Calculated properties

We ran PET-MAD-S 1.6 (machine-learned potential) on tetragonal PbHgZnTe₃ (I4mm, No. 107) and found that its lowest Γ-point phonon frequency excluding acoustic modes (imaginary reported as negative) is -95.41 1/cm.

We ran DFT (PBEsol) on rhombohedral KZnN₃O₆ (R3, No. 146) and found that its lowest Γ-point phonon frequency excluding acoustic modes (imaginary reported as negative) is 82.97 1/cm, its average ε∞ is 3.208, its n∞ (orientational average) is 1.791 and its refractive index difference ne − no is -0.013.